DFT results

PdNi5Al6(001) slab in C2/m, 18.4 Å film by DFT (LDA) (remark: doubtful: it includes the strain energy of another functional's geometry) → surface energy γ 1.90 J/m²